DFT results

SrCuP (P63/mmc) | PW91 | D(E) averaged from about 0.2 eV below to about 0.2 eV above E$_F$ 0.109 states/eV per atom